Computed values

AlGaN2 (No. 156), (11-20) face, film thickness 6.3 Å / SevenNet-l3i5 (machine-learned potential) / surface energy σ 1.88 J/m2
Au2S3I (No. 166) / DFT (PBEsol) / a 7.479 Å / c lattice constant 17.48 Å
AuAgK4SbAs (No. 8) / DFT (PBEsol) / ΔE_f -0.43 eV per atom
Bi4Se3SI4 (No. 6) / HSE06+D3(BJ) / calculated electronic band gap 2.26 eV